Relaxed structures from a DFT study of these cases:
- bulk monoclinic (P21/c) HfO2; clamped to the polar phase's lattice in its (001) plane, twofold axis a along the polar phase's long axis
- bulk fcc Rh; stress-free
- a shorted capacitor of monoclinic (P21/c) HfO2 (001) between Rh(110) electrodes; 8 cation planes thick, clamped to the polar phase's lattice, twofold axis a along the polar phase's long axis, fcc Rh strained to fit the film, abrupt single-domain model

They can include metastable forms, forms that only their symmetry keeps from distorting, and reference structures, such as a clean host or a free molecule. Many lattices were held, and may come from another functional. Learned potentials proposed many of the starting structures, and made any amorphous part.

A periodic stack of film and electrode (48 Hf, 96 O and 56 Rh atoms), relaxed in r2SCAN+rVV10 with its third lattice vector free:
200
Lattice="5.2214 0 0 0 15.0354 0 -0.782 -6.7836 31.4915" pbc="T T T"
Hf 2.83 7.309 0.005
Hf 2.745 12.328 0.048
Hf 2.844 2.28 0.069
O 1.736 3.913 0.355
O 1.616 8.877 0.424
O 1.59 13.889 0.462
O 3.904 5.714 0.927
O 3.894 10.757 0.921
O 3.914 0.669 0.982
O 1.204 1.193 1.348
O 1.215 11.228 1.312
O 1.218 6.184 1.379
O 3.509 8.029 1.917
O 3.476 2.988 1.993
O 3.429 13.01 2.005
Hf 2.351 -0.301 2.292
Hf 2.364 4.705 2.274
Hf 2.374 9.719 2.261
Hf 4.992 1.851 2.696
Hf 5.004 6.877 2.678
Hf 4.977 11.904 2.675
O 0.841 3.561 2.967
O 0.877 8.565 2.99
O 0.826 13.592 2.995
O 3.87 5.335 3.633
O 3.873 10.337 3.625
O 3.857 0.312 3.664
O 1.346 0.826 3.916
O 1.353 5.834 3.919
O 1.355 10.855 3.886
O 4.388 2.568 4.638
O 4.369 7.6 4.61
O 4.386 12.584 4.633
Hf 0.208 -0.711 4.893
Hf 0.215 4.304 4.878
Hf 0.218 9.323 4.872
Hf 2.818 1.455 5.304
Hf 2.82 6.472 5.293
Hf 2.814 11.479 5.29
O 1.782 3.19 5.545
O 1.781 13.212 5.549
O 1.768 8.197 5.556
O 3.947 -0.091 6.285
O 3.95 4.928 6.268
O 3.947 9.936 6.266
O 1.238 0.434 6.497
O 1.238 5.448 6.493
O 1.236 10.462 6.484
O 3.405 2.163 7.246
O 3.411 7.179 7.238
O 3.402 12.182 7.24
Hf 2.375 -1.109 7.48
Hf 2.376 3.908 7.474
Hf 2.374 8.919 7.474
Hf 4.987 1.055 7.899
Hf 4.99 6.07 7.892
Hf 4.985 11.078 7.891
O 0.792 2.8 8.126
O 0.797 7.811 8.133
O 0.788 12.822 8.127
O 3.849 -0.489 8.882
O 3.853 4.527 8.875
O 3.852 9.534 8.879
O 1.34 0.036 9.09
O 1.344 5.052 9.082
O 1.341 10.065 9.085
O 4.402 1.763 9.839
O 4.405 6.776 9.837
O 4.396 11.788 9.83
Hf 0.203 -1.507 10.071
Hf 0.206 3.508 10.066
Hf 0.208 8.52 10.073
Hf 2.817 0.655 10.49
Hf 2.818 5.672 10.485
Hf 2.819 10.679 10.49
O 1.789 2.401 10.718
O 1.792 7.416 10.724
O 1.782 12.419 10.727
O 3.955 -0.885 11.471
O 3.956 4.128 11.468
O 3.957 9.135 11.48
O 1.244 -0.365 11.696
O 1.246 4.653 11.681
O 1.247 9.662 11.698
O 3.412 1.372 12.419
O 3.413 6.386 12.416
O 3.427 11.402 12.407
Hf 2.375 -1.91 12.671
Hf 2.376 3.107 12.661
Hf 2.381 8.119 12.675
Hf -0.242 0.257 13.086
Hf -0.236 5.273 13.073
Hf -0.245 10.275 13.093
O 0.806 1.993 13.326
O 0.809 7.013 13.332
O 0.827 11.996 13.355
O 3.842 -1.273 14.045
O 3.849 3.734 14.048
O 3.841 8.741 14.078
O 1.325 -0.775 14.331
O 1.338 4.248 14.302
O 1.323 9.259 14.339
O 4.355 0.998 14.999
O 4.37 6.002 14.971
O 4.316 11.031 14.974
Hf 0.192 -2.317 15.286
Hf 0.205 2.708 15.269
Hf 0.22 7.691 15.289
Hf 2.832 -0.146 15.69
Hf 2.844 4.858 15.672
Hf 2.822 9.876 15.705
O 1.723 1.572 15.97
O 1.767 6.583 15.959
O 1.683 11.562 16.052
O 3.978 -1.625 16.584
O 3.993 3.365 16.617
O 3.979 8.363 16.651
O 1.292 -1.158 17.036
O 1.284 3.889 16.987
O 1.301 8.835 17.04
O 3.602 5.701 17.505
O 3.579 10.714 17.541
O 3.46 0.641 17.612
Hf 2.355 2.277 17.896
Hf 2.45 7.265 17.915
Hf 2.362 -2.756 17.963
Hf -0.184 -0.409 18.274
Hf -0.21 4.532 18.292
Hf -0.256 9.52 18.266
O 0.84 6.272 18.591
O 0.718 1.429 18.692
O 0.986 -3.973 18.784
O 3.845 -1.895 18.99
O 3.476 3.483 19.034
O 3.618 8.299 19.262
Rh 0.863 2.577 20.56
Rh 0.924 -1.144 20.697
Rh 0.929 6.457 20.672
Rh 3.549 6.538 20.666
Rh 3.511 10.028 20.731
Rh 0.938 10.144 20.703
Rh 3.503 -1.131 20.784
Rh 3.483 2.58 20.787
Rh -0.401 4.534 21.884
Rh 2.205 4.539 21.916
Rh -0.389 -3.033 21.99
Rh 2.226 -3.048 22.004
Rh -0.397 0.733 22.004
Rh 2.185 0.7 22.004
Rh -0.384 8.281 22.087
Rh 2.218 8.271 22.083
Rh 0.893 2.638 23.277
Rh 3.497 2.654 23.333
Rh 0.904 6.371 23.307
Rh 0.915 -4.877 23.364
Rh 3.533 -4.901 23.424
Rh 0.903 -1.163 23.419
Rh 3.522 -1.152 23.356
Rh 3.517 6.38 23.378
Rh -0.407 0.761 24.695
Rh 2.2 0.762 24.701
Rh -0.405 4.51 24.685
Rh 2.21 4.512 24.691
Rh -0.39 -3.029 24.759
Rh 2.223 -3.029 24.754
Rh -0.393 8.254 24.769
Rh 2.215 8.251 24.763
Rh 3.52 -1.104 26.035
Rh 0.891 2.631 26.028
Rh 0.928 -4.923 26.12
Rh 0.899 -1.115 26.099
Rh 3.509 2.606 26.093
Rh 0.905 6.386 26.079
Rh 3.532 -4.908 26.176
Rh 3.518 6.392 26.15
Rh -0.401 -3.001 27.447
Rh -0.415 4.482 27.367
Rh 2.202 4.491 27.375
Rh 2.238 -2.971 27.45
Rh -0.407 0.766 27.469
Rh 2.198 0.78 27.451
Rh 2.219 8.23 27.537
Rh -0.397 8.23 27.575
Rh 0.942 -4.847 28.665
Rh 0.922 -1.138 28.672
Rh 0.91 2.735 28.728
Rh 3.5 -1.126 28.753
Rh 3.485 2.625 28.753
Rh 0.876 6.225 28.789
Rh 3.496 6.307 28.785
Rh 3.563 -4.843 28.898
O 0.804 4.493 30.195
O 0.953 -5.725 30.429
O 0.582 -0.349 30.459
O 3.435 1.734 30.681
O 3.7 -3.665 30.759
O 3.572 6.541 30.863
Hf -0.623 -1.823 31.181
Hf -0.552 3.285 31.189
Hf -0.598 8.279 31.165
